{"formula": "β-Si3N4(0001) slab whose surface carries 6.0 F atoms and 6.0 NH species per nm²", "case": "etch step (*N)2(*NH)SiF + Cl(g) → (*N)2SiClF + *NH• (Cl• breaking the Si-N back bond (to *NH), from the Si side), periodic surface cell, 1.50 nm² in area", "xc": "HSE06-D3(BJ)//r²SCAN+rVV10", "remark": "this method missed its lab check on barriers; a higher saddle may lie on the way; a lower path may exist; any barrier to the etchant's arrival is left out; semilocal DFT tends to lower or remove radicals' barriers; the gas has taken charge in one state, which semilocal DFT tends to put too low; the saddle covers only a later part of the step; the saddle may be that of another motion", "barrier height measured from the adsorbed state [eV]": 4.15, "overall energy barrier (largest energy rise from any state to any later state) [eV]": 4.15}
{"formula": "α-cristobalite SiO2(101) with 4.9 single silanols per nm²", "case": "reaction O-GaEt(OH)* + H2O → O-Ga(OH)2* + C2H6 (co-reactant's ligand exchange; following O-H* + GaEt3 → O-GaEt2* + C2H6 and then O-GaEt2* + H2O → O-GaEt(OH)* + C2H6; the grafted Ga is bonded to one O and one OH of the surface), 1.63 nm² cell", "xc": "HSE06-D3(BJ)//r²SCAN+rVV10 with a CCSD(T) cluster correction", "remark": "r2SCAN+rVV10 missed its lab check on barriers; a higher saddle may lie on the way", "intrinsic activation energy (adsorbed state to transition state) [eV]": 2.12, "ΔE‡ relative to separated reactants [eV]": 1.16, "reverse barrier from an intermediate [eV]": 2.09}
{"formula": "otherwise H-terminated Ge(001)-(2×1)", "case": "reaction Al(CH3)3(g) → Al(CH3)2* + CH3* (dissociative adsorption) at the two atoms of one dimer (bare Ge and bare Ge), slab model with a 2.56 nm² lateral cell", "xc": "r²SCAN+rVV10", "remark": "this method missed its lab check on barriers; no saddle was found; the barrier from the intact adsorbed state is unknown", "energy barrier measured from the start of the path [eV]": 0.00}
{"formula": "hydroxylated Al2O3(0001) of the α phase, with 15.3 bridging OH groups per nm²", "case": "reaction O-H* + TiF4 → O-TiF3* + HF (first ligand exchange), simulation box cross-sectional area: 1.37 nm2", "xc": "rev-vdW-DF2//r²SCAN+rVV10", "remark": "r2SCAN+rVV10 missed its lab check on barriers", "intrinsic activation energy (adsorbed state to transition state) [eV]": 0.35, "ΔE‡ relative to separated reactants [eV]": -0.59, "reverse activation barrier Ea,r with respect to the adsorbed products [eV]": 0.94, "maximum rise in energy from any state to a later one on the full reaction and desorption profile [eV]": 0.79}
{"formula": "otherwise clean GaAs(001)-c(4×4)α", "case": "reaction H2(g) + Cl* → H* + HCl(g) (exchange with a surface group; the molecule's H atom bonds to the surface group's Cl atom, and the rest of the molecule stays on the surface) at a surface Ga atom, a neighbouring As bears H, the dimer is the middle one of its block, 1.28 nm² cell", "xc": "HSE06-D3(BJ)//r²SCAN+rVV10", "remark": "not checked against measurements", "ΔE‡ (from the adsorbed state) [eV]": 1.62, "apparent activation energy (TS relative to the separated reactants) [eV]": 1.51, "Eb,rev referenced to the adsorbed products [eV]": 0.69, "maximum uphill energy along the full pathway through desorption, from any state to any later one [eV]": 1.62}
{"formula": "fluorinated silicate glass (SiOF) containing 7 at.% F (Si36F8O68 cell)", "case": "reaction Si-O + HBr → Si-Br + H-O of one molecule with one Si-O bond, for the bond that gave the lowest TS in the search", "xc": "rev-vdW-DF2 on r²SCAN+rVV10 geometries", "remark": "barely checked against measurements; the glass is a bond-switching model; probably about 0.2 eV too low, to judge by coupled cluster on molecules", "reaction barrier measured from the molecule's most stable state beside the bond [eV]": 1.22}
{"formula": "Si(100)-(2×1), with one I on each dimer atom", "case": "etch step F(g) → F (on its neighbour Si), with none of the surface's bonds parted (the first reaction of F• near the Si-Si dimer bond of (*Si)2(*SiI)SiI), 1.18 nm² cell", "xc": "r²SCAN+rVV10", "remark": "this method missed its lab check on barriers; a barrierless path may exist; a higher saddle may lie on the way; another bond may react more easily; includes the strain of a crowded layer; its electronic state is in doubt; semilocal DFT tends to lower or remove radicals' barriers; the etchant has already bound at the start; the path was followed in a higher electronic state; the saddle may be that of another motion", "energy barrier from the start of the reaction path [eV]": 0.46}
{"formula": "hydroxylated m-ZrO2(001) surface with 7.5 nm⁻² of bridging OH", "case": "reaction O-H* + ZnEt2 → O-ZnEt* + C2H6 (first ligand exchange), simulation box cross-sectional area: 1.07 nm2", "xc": "RPBE//r²SCAN+rVV10", "remark": "r2SCAN+rVV10 missed its lab check on barriers", "intrinsic activation energy (adsorbed state to transition state) [eV]": 0.42, "ΔE‡ relative to separated reactants [eV]": 0.95, "reverse activation barrier Ea,r with respect to the adsorbed products [eV]": 2.04, "maximum rise in energy from any state to a later one on the full reaction and desorption profile [eV]": 0.95}
{"formula": "hydroxylated (-111) surface of monoclinic HfO2, bearing 2.3 terminal and 2.3 bridging OH groups per square nanometre", "case": "reaction O-SiH2(NHtBu)* + H2O → O-SiH2(OH)* + tBuNH2 (co-reactant's ligand exchange; following O-H* + SiH2(NHtBu)2 → O-SiH2(NHtBu)* + tBuNH2; the grafted Si is bonded to two O of the surface), slab model with a 1.31 nm² lateral cell", "xc": "HSE06-D3(BJ)//r²SCAN+rVV10", "remark": "r2SCAN+rVV10 missed its lab check on barriers; a higher saddle may lie on the way; the barrier may be largely the molecule's release from another site", "ΔE‡ (from the adsorbed state) [eV]": 2.05, "apparent activation energy (TS relative to the separated reactants) [eV]": 0.75}
{"formula": "clean Cu(111)", "case": "reaction Br* + H* → HBr (ligand's removal by adsorbed hydrogen; following HBr → Br* + H*), slab model with a 0.88 nm² lateral cell", "xc": "RPBE//r²SCAN+rVV10", "remark": "not checked against measurements; no saddle was found", "energy barrier [eV]": 0.93}